ZrWMo₂S₈ (P3m1), neutral Mo vacancy (VMo) (site 1 of 2), supercell size: 36 atoms by r²SCAN+SOC (remark: doubtful: the cells may differ in a second way, such as a distortion that only some of them made, so their differences needn't come from the stated change) => density of states N(E) averaged over approximately EF ± 0.4 eV 0.170 states/eV per atom
MgV₂O₄ (I4₁/amd), Co dopant on a vanadium site (Co_V), 1 out of 8 by r²SCAN (remark: doubtful: the reference from which the result counts may be unsound) => substitutional energy 2.90 eV
In7N2PAs4 (Imm2), neutral N vacancy (site 1 of 2), 28-atom cell by HSE06 => calculated largest Eg near the Fermi energy 0.350 eV, calculated energy gap between occupied and unoccupied states 0.000 eV
Sr2Pt3AgSn4 (P-4m2) by mBEEF => density of states N(E) averaged over approximately EF ± 0.4 eV 0.430 states/eV per atom
CaZn₂Al₂ (Cmme), Tl dopant on an Al site (TlAl) (5-fold site), 1 out of 12 by HSE06 => substitutional energy 0.26 eV
WMoS₃Se (P-3m1), As dopant on a Se site (AsSe), 1 out of 6 by rVV10 => substitutional energy 1.34 eV
MgNbPt2 (P4/mmm), neutral H interstitial, 32-atom cell by HSE06 => density of states N(E) averaged over approximately EF ± 0.4 eV 0.303 states/eV per atom
Cs₂InBr₅ (I4mm) by HSE06 => formation energy from the elements -1.55 eV/atom
(11-20) SrRuNiO₆ surface (P312), t_film = 7.5 Å by SevenNet-l3i5 (machine-learned potential) => surface energy 0.67 J/m²
CrV₂S₄ (P-1), Co dopant on a vanadium site (Co_V), 1 out of 8 by r²SCAN (remark: doubtful) => density of states N(E) averaged over approximately EF ± 0.4 eV 0.339 states/eV per atom, DOS spin polarization near EF 10.63 %, total spin magnetic moment of the cell 4.278 μ_B, largest local spin magnetic moment μ_spin 2.857 μ_B
Hf5Ru4Ni (P4/mmm) by MACE-MPA-0 (machine-learned potential) => C44 59.30 GPa, Poisson's ratio (Hill) 0.325, vL (polycrystal) 4.485 km/s, polycrystalline transverse sound velocity 2.285 km/s, elastic-constant Debye temperature TD 297.2 K
Si₅C₇ (Pm), neutral Si vacancy (VSi) (site 4 of 5), supercell size: 24 atoms by r²SCAN => largest host-atom relaxation distance 0.686 Å